Simulation summary

Compound	Symmetry	Case	Theory	Square root of the one-axis MSD of zinc atoms at 298 K calculated with the r²SCAN functional [Å]
ZnCu2SiSe2S2	C2, monoclinic	element: Zn	r2SCAN, harmonic	0.110
Zn3Au2Y	P6/mmm, hexagonal	element: Zn	r2SCAN, harmonic	0.131
ZnPt3O6	Cmmm	element: Zn	r2SCAN, harmonic	0.091
Zn2La5O2	Ima2, orthorhombic	-	r2SCAN+rVV10, harmonic	0.142
InZn3Sc4	R-3m, rhombohedral	-	r2SCAN, harmonic	0.110
ZnLa3Si2	Cmcm, orthorhombic	element: Zn	r2SCAN+rVV10, harmonic	0.102
Sc3Ag4Zn2	Cccm	-	r2SCAN+rVV10, harmonic	0.120
Zn3PdHo4	P4/mmm, tetragonal	-	r2SCAN, harmonic	0.116